| compound | space group | functional | result |
|---|---|---|---|
| Sr2Au4Sn3Sb | P-4m2 | r2SCAN meta-GGA | states at the Fermi level per eV per atom of its element (Sr 4d) 0.34; states at the Fermi level per eV per atom of its element (Au 5d) 0.10; states at the Fermi level per eV per atom of its element (Sn 5s) 0.056; states at the Fermi level per eV per atom of its element (Sn 5p) 0.51; states at the Fermi level per eV per atom of its element (Sb 5s) 0.077; states at the Fermi level per eV per atom of its element (Sb 5p) 0.41 |
| triclinic Fr₂PSe₅ | P-1, no. 2 | r2SCAN+rVV10 | electrons per atom (filled shells, P 3p) 3.0; electrons per atom (filled shells, Se 4p) 4.5; band centre from the valence band top (filled shells, Se 4p) -2.07 eV |
| rhombohedral Al₂Zn₇Sr₃ | R-3m, no. 166 | r2SCAN meta-GGA | interband ε2 (0.5 eV) 94; interband ε2 (0.75 eV) 64; interband ε2 (1 eV) 46; interband ε2 (1.25 eV) 39; interband ε2 (1.5 eV) 31; interband ε2 (2 eV) 16 |
| Ca2Pd3AgAs4 | P-4m2 | r2SCAN meta-GGA | unscreened plasma energy of free electrons 3.96 eV; least unscreened plasma energy over polarisations 2.95 eV; lowest plasmon 14.02 eV; plasmonic quality −ε1/ε2 at 633 nm 0.93; sunlight absorbed by an opaque piece 40 %; daylight through a 10 nm film 53 % |